crystal & system & theory & closest nonbonded contact between adsorbate H and surface C [angstrom] \\
\hline
W(NtBu)2(NMe2)2 adsorbed on a free sheet of graphene & 0.77 intact molecules per nm² & r²SCAN+rVV10 & 2.74 \\